Computed values

Compound & Symmetry & Case & Functional & Remark & Result \\
\hline
SnSe2 & P21/c & - & a photodiode's simulation (drift-diffusion, with HSE06's gap and AMSET on r2SCAN's bands) & - & photodiode 3 dB bandwidth 3.59 GHz; efficiency-bandwidth product 3.59 GHz; saturation photocurrent density 149.2 A/cm²; quantum efficiency under 355 nm illumination 100 % \\
α-Na$_2$PtO$_3$ & - & - & a photodiode's simulation (drift-diffusion, with HSE06's gap and AMSET on r2SCAN's bands) & - & photodiode 3 dB bandwidth 0.41 GHz; efficiency-bandwidth product 0.41 GHz; saturation photocurrent density 21.0 A/cm²; quantum efficiency under 193 nm illumination 100 % \\
orthorhombic CdSbS$_2$Cl & Pnma & - & a photodiode's simulation (drift-diffusion, with HSE06's gap and AMSET on r2SCAN's bands) & - & photodiode 3 dB bandwidth 1.64 GHz; efficiency-bandwidth product 1.64 GHz; saturation photocurrent density 287.4 A/cm²; quantum efficiency under 355 nm illumination 100 % \\
monoclinic Ba$_7$B$_4$S$_{13}$ & C2/c & - & a photodiode's simulation (drift-diffusion, with HSE06's gap and AMSET on r2SCAN's bands) & - & photodiode 3 dB bandwidth 0.03 GHz; efficiency-bandwidth product 0.01 GHz; saturation photocurrent density 6.4 A/cm²; quantum efficiency under 355 nm illumination 32 % \\
Sb2O(SO4)2 & P41212 & - & a photodiode's simulation (drift-diffusion, with HSE06's gap and AMSET on r2SCAN's bands) & for evenly absorbed light, since the calculation absorbs none & photodiode 3 dB bandwidth 0.21 GHz; saturation photocurrent density 150.3 A/cm² \\
trigonal NaAlP$_2$S$_6$ & P$\bar{3}$1c & wavelength: 213, thickness: 1000, diameter: 30, bias: 2, gap: HSE06, bands: semilocal & a photodiode's simulation (drift-diffusion, with HSE06's gap and AMSET on r2SCAN's bands) & - & photodiode 3 dB bandwidth 9.11 GHz; quantum efficiency under 213 nm illumination 100 %; efficiency-bandwidth product 9.11 GHz; saturation photocurrent density 704.2 A/cm² \\
tetragonal Zr$_3$SiO$_8$ & I$\bar{4}$2m & - & a photodiode's simulation (drift-diffusion, with HSE06's gap and AMSET on r2SCAN's bands) & - & photodiode 3 dB bandwidth 1.43 GHz; efficiency-bandwidth product 1.43 GHz; saturation photocurrent density 459.7 A/cm²; quantum efficiency under 193 nm illumination 100 % \\
cubic BaZrO$_3$ & - & - & a photodiode's simulation (drift-diffusion, with HSE06's gap and AMSET on r2SCAN's bands) & for evenly absorbed light, since the calculation absorbs none & photodiode 3 dB bandwidth 2.49 GHz; saturation photocurrent density 3045.5 A/cm² \\
orthorhombic Sr$_2$Si & Pnma & - & a photodiode's simulation (drift-diffusion, with HSE06's gap and AMSET on r2SCAN's bands) & - & photodiode 3 dB bandwidth 4.20 GHz; efficiency-bandwidth product 4.20 GHz; saturation photocurrent density 482.8 A/cm²; quantum efficiency under 355 nm illumination 100 % \\
trigonal Nb$_3$SBr$_6$Cl & P3m1 & - & a photodiode's simulation (drift-diffusion, with HSE06's gap and AMSET on r2SCAN's bands) & - & photodiode 3 dB bandwidth 0.16 GHz; efficiency-bandwidth product 0.16 GHz; saturation photocurrent density 5.3 A/cm²; quantum efficiency under 355 nm illumination 100 % \\
rhombohedral InSb$_3$S$_6$ & R3m & - & a photodiode's simulation (drift-diffusion, with HSE06's gap and carriers and r2SCAN+rVV10's spectrum) & - & photodiode 3 dB bandwidth 3.27 GHz; efficiency-bandwidth product 2.19 GHz; saturation photocurrent density 2037.7 A/cm²; quantum efficiency under 980 nm illumination 67 % \\
xenotime-type ScAsO$_4$ & - & wavelength: 193, thickness: 1000, diameter: 30, bias: 2, gap: G0W0, bands: semilocal & a photodiode's simulation (drift-diffusion, with G0W0's gap and AMSET on r2SCAN's bands) & for evenly absorbed light, since the calculation absorbs none & photodiode 3 dB bandwidth 3.18 GHz; saturation photocurrent density 1756.3 A/cm² \\